Simulation summary

Q: What does r2SCAN+rVV10 give for polar orthorhombic ZrO₂ (space group Pca2_1) with 12.5% of the cations replaced by La and 6.25% of the anions replaced by F (stress-free, one quasi-random Zr28La4O60F4 cell)?
A: The V/N_cation is 35.63 Å3 and the avg. polar displacement of anions vs. ideal fluorite lattice sites is 0.260 angstrom.

Q: What does r2SCAN+rVV10 give for indium-doped zinc blende Al₀.₆₇Sc₀.₃₃N, 2.08 at.% on the cation sublattice (stress-free, one quasi-random Al31Sc16InN48 cell)?
A: The V/N_cation is 23.44 Å3.

Task: estimate the r2SCAN+rVV10 result for polar orthorhombic (space group No. 29) Hf₀.₅Zr₀.₅O₂ co-substituted with La (3.12% of cation sites) and Sc (3.12% of cation sites) plus compensating O-site vacancies (1.56% of O sites) (stress-free, one quasi-random Hf15Zr15LaScO63 cell, uniform polarization reversal with the polar and spacer layers swapping roles) (remark: another path to the same state is lower).
Answer: cell volume per cation at the saddle point 35.96 Å3 and calculated band gap (at the transition state) 3.97 eV

Task: estimate the r2SCAN+rVV10 result for antipolar orthorhombic (Pbca) ZrO2 with Dy on 18.8% of the cation sites and compensating vacancies on 4.69% of the O sites (stress-free, one quasi-random Zr26Dy6O61 cell) (remark: the antipolar phase is strongly distorted; a more distorted form of the stress-free antipolar phase is lower).
Answer: V/N_cation 34.64 Å3

Task: estimate the r2SCAN+rVV10 result for polar orthorhombic (Pca21) HfO2 with Zr on 50% of the cation sites, with the dopants filling adjacent cation planes in turn, normal to the polar phase's b axis (stress-free, Hf16Zr16O64 cell).
Answer: V/N_cation 33.49 Å3 and avg. polar displacement of anions vs. ideal fluorite lattice sites 0.288 angstrom

Task: estimate the r2SCAN+rVV10 result for polar orthorhombic (Pca21) Hf0.5Zr0.5O2 with Gd on 12.5% of the cation sites, Ce on 6.25% of the cation sites and compensating vacancies on 3.12% of the O sites (stress-free, one quasi-random Hf13Zr13Gd4Ce2O62 cell, uniform polarization reversal with oxygen crossing the cation planes, through Pbcm) (remark: the polar phase is strongly distorted; a more distorted form of the stress-free polar phase is lower; 4f levels left out).
Answer: cell volume per cation at the saddle point 34.40 Å3 and calculated band gap (at the transition state) 2.12 eV

Task: estimate the r2SCAN+rVV10 result for planar-constrained hexagonal h-Al₀.₆₇Sc₀.₃₃N with 8.33% of the cations replaced by La (clamped to the wurtzite phase's (0001) plane at -2% biaxial strain, one quasi-random Al28Sc16La4N48 cell).
Answer: V/N_cation 21.82 Å3, axial ratio c/a 1.451 and average biaxial film stress σf (compressive negative) -28.7 GPa

Task: estimate the r2SCAN+rVV10 result for polar orthorhombic HfO₂ (space group Pca2_1) with 12.5% of the cations replaced by Ta and 6.25% of the anions replaced by N (stress-free, one quasi-random Hf28Ta4O60N4 cell).
Answer: V/N_cation 32.87 Å3 and avg. polar displacement of anions vs. ideal fluorite lattice sites 0.286 angstrom

Task: estimate the r2SCAN+rVV10 result for polar o-ZrO₂ with 3.12% of the cations replaced by Ca and 1.56% of the O sites left vacant as compensation ((001) film at +3% biaxial strain, one quasi-random Zr31CaO63 cell).
Answer: V/N_cation 35.55 Å3, avg. polar displacement of anions vs. ideal fluorite lattice sites 0.230 angstrom and average biaxial film stress σf (compressive negative) 10.5 GPa

Task: estimate the r2SCAN+rVV10 result for (La, Nb)-codoped t-ZrO₂ (P42/nmc) with dopants on 12.5% and 12.5% of cation sites, respectively (stress-free, one quasi-random Zr24La4Nb4O64 cell).
Answer: V/N_cation 34.99 Å3

Q: What does r2SCAN+rVV10 give for polar orthorhombic ZrO₂ with Ti substituting for 6.25% of the cations ((111) film at +1% biaxial strain, one quasi-random Zr30Ti2O64 cell, lowest unconstrained path found for polarization reversal in 32 formula units)?
A: The cell volume per cation at the saddle point is 33.95 Å3 and the calculated band gap (at the transition state) is 3.71 eV.

Task: estimate the r2SCAN+rVV10 result for polar orthorhombic (space group No. 29) HfO₂ co-substituted with La (3.12% of cation sites) and Gd (3.12% of cation sites) plus compensating O-site vacancies (1.56% of O sites) (stress-free, one quasi-random Hf30LaGdO63 cell, uniform polarization reversal with the polar and spacer layers swapping roles) (remark: another path to the same state is lower; 4f levels left out).
Answer: cell volume per cation at the saddle point 35.77 Å3 and calculated band gap (at the transition state) 4.04 eV

Task: estimate the r2SCAN+rVV10 result for antipolar orthorhombic (Pbca) HfO₂ co-doped with 6.25 cat.% Al and 6.25 cat.% Ta (stress-free, one quasi-random Hf28Al2Ta2O64 cell).
Answer: V/N_cation 32.32 Å3

Task: estimate the r2SCAN+rVV10 result for tetragonal P42/nmc HfO₂ with Mn substituting 3.12% of the cation sites and charge-compensating vacancies on 1.56% of the O sites (stress-free, one quasi-random Hf31MnO63 cell).
Answer: V/N_cation 33.02 Å3 and total magnetic moment of the cell (spin only, ferromagnetic initialization) 5 μ_B

Task: estimate the r2SCAN+rVV10 result for polar o-Hf₀.₅Zr₀.₅O₂ with 6.25% of the cations replaced by La and 1.56% of the O sites left vacant as compensation ((001) film at +2% biaxial strain, one quasi-random Hf15Zr15La2O63 cell, lowest unconstrained path found for polarization reversal in 32 formula units).
Answer: cell volume per cation at the saddle point 35.39 Å3 and calculated band gap (at the transition state) 3.93 eV

Task: estimate the r2SCAN+rVV10 result for vacancy-containing Hf₀.₂₅Zr₀.₇₅O₂, antipolar o-phase (Pbca), 4.69% of O lattice sites unoccupied without compensation (stress-free, one quasi-random Zr24Hf8O61 cell).
Answer: V/N_cation 33.26 Å3

Q: What does r2SCAN+rVV10 give for o-ZrO₂ (Pca2₁, polar) ((001) film at 0% biaxial strain, uniform polarization reversal with oxygen crossing the cation planes, through Pbcm)?
A: The cell volume per cation at the saddle point is 33.04 Å3 and the calculated band gap (at the transition state) is 4.51 eV.

Task: estimate the r2SCAN+rVV10 result for vacancy-compensated antipolar Pbca-HfO₂ (12.5 cation% Y, 6.25 cation% Si, 3.12% of O sites vacant) (stress-free, one quasi-random Hf26Y4Si2O62 cell).
Answer: V/N_cation 33.40 Å3

Q: What does r2SCAN+rVV10 give for wurtzite AlN doped with 8.33% Y on the cation sites ((0001) film at -2% biaxial strain, one quasi-random Al44Y4N48 cell)?
A: The V/N_cation is 21.22 Å3, the axial ratio c/a is 1.640, the mean wurtzite u value is 0.3780 and the average biaxial film stress σf (compressive negative) is -8.9 GPa.

Q: What does r2SCAN+rVV10 give for polar orthorhombic (Pca21) Hf0.5Zr0.5O2 with Sc on 6.25% of the cation sites and compensating vacancies on 1.56% of the O sites ((111) film at +1% biaxial strain, one quasi-random Hf15Zr15Sc2O63 cell, uniform polarization reversal through the tetragonal structure)?
A: The cell volume per cation at the saddle point is 33.68 Å3 and the calculated band gap (at the transition state) is 4.33 eV.

Q: What does r2SCAN+rVV10 give for wurtzite AlN co-doped with Zn (8.33% of cation sites) and Ti (8.33% of cation sites) (stress-free, one quasi-random Al40Zn4Ti4N48 cell)?
A: The V/N_cation is 21.26 Å3, the axial ratio c/a is 1.590 and the mean wurtzite u value is 0.3836.

Q: What does r2SCAN+rVV10 give for polar orthorhombic (Pca21) Hf0.5Zr0.5O2 with Ca on 6.25% of the cation sites and W on 6.25% of the cation sites (stress-free, one quasi-random Hf14Zr14Ca2W2O64 cell, uniform polarization reversal with the polar and spacer layers swapping roles)?
A: The cell volume per cation at the saddle point is 33.85 Å3 and the calculated band gap (at the transition state) is 2.99 eV.

Task: estimate the r2SCAN+rVV10 result for polar orthorhombic (space group No. 29) ZrO₂ co-substituted with Y (6.25% of cation sites) and Ti (3.12% of cation sites) plus compensating O-site vacancies (1.56% of O sites) (stress-free, one quasi-random Zr29Y2TiO63 cell).
Answer: V/N_cation 34.15 Å3 and avg. polar displacement of anions vs. ideal fluorite lattice sites 0.264 angstrom

Q: What does r2SCAN+rVV10 give for polar o-ZrO₂ with 6.25% of the cations replaced by Ga and 1.56% of the O sites left vacant as compensation ((111) film at +3% biaxial strain, one quasi-random Zr30Ga2O63 cell) (remark: the polar phase is strongly distorted)?
A: The V/N_cation is 34.66 Å3, the avg. polar displacement of anions vs. ideal fluorite lattice sites is 0.181 angstrom and the average biaxial film stress σf (compressive negative) is 5.0 GPa.

Q: What does r2SCAN+rVV10 give for rock-salt AlN doped with 25 at.% Y (cation basis) (stress-free, one quasi-random Al36Y12N48 cell)?
A: The V/N_cation is 20.35 Å3.

Task: estimate the r2SCAN+rVV10 result for polar orthorhombic Hf₀.₅Zr₀.₅O₂ with Ce substituting for 6.25% of the cations (clamped to the polar phase's (001) plane at -1% biaxial strain, in its own lowest orientation, one quasi-random Hf15Zr15Ce2O64 cell).
Answer: V/N_cation 33.54 Å3 and average biaxial film stress σf (compressive negative) -4.7 GPa

Q: What does r2SCAN+rVV10 give for wurtzite ZnO doped with 50% Mg on the cation sites ((0001) film at -1% biaxial strain, one quasi-random Zn24Mg24O48 cell, lowest unconstrained path found for polarization reversal in 48 formula units)?
A: The cell volume per cation at the saddle point is 23.66 Å3, the c/a ratio at the transition state is 1.645 and the calculated band gap (at the transition state) is 2.39 eV.

Task: estimate the r2SCAN+rVV10 result for tetragonal P42/nmc ZrO₂ with Gd substituting 6.25% of the cation sites and charge-compensating vacancies on 1.56% of the O sites (clamped to the polar phase's (111) plane at +1% biaxial strain, in its own lowest orientation, one quasi-random Zr30Gd2O63 cell).
Answer: V/N_cation 34.25 Å3 and average biaxial film stress σf (compressive negative) 2.5 GPa

Task: estimate the r2SCAN+rVV10 result for orthorhombic antipolar HfO₂ (space group No. 61, Pbca) containing samarium on 12.5% of its cation sites and charge-balancing oxygen vacancies on 3.12% of its O sites (stress-free, one quasi-random Hf28Sm4O62 cell).
Answer: V/N_cation 33.99 Å3

Q: What does r2SCAN+rVV10 give for wurtzite Ga₀.₇₅Sc₀.₂₅N doped with 8.33% Gd on the cation sites (stress-free, one quasi-random Ga32Sc12Gd4N48 cell)?
A: The V/N_cation is 25.02 Å3, the axial ratio c/a is 1.566 and the mean wurtzite u value is 0.3883.

Task: estimate the r2SCAN+rVV10 result for gadolinium-doped zinc blende Al₀.₆₇Sc₀.₃₃N, 8.33 at.% on the cation sublattice (stress-free, one quasi-random Al28Sc16Gd4N48 cell).
Answer: V/N_cation 24.44 Å3

Task: estimate the r2SCAN+rVV10 result for scandium-doped wurtzite AlN (25% of cation sites) with dopants filling consecutive basal planes in turn (stress-free, Al36Sc12N48 cell, uniform polarization reversal through the layered hexagonal structure).
Answer: cell volume per cation at the saddle point 21.64 Å3, c/a ratio at the transition state 1.301 and calculated band gap (at the transition state) 3.01 eV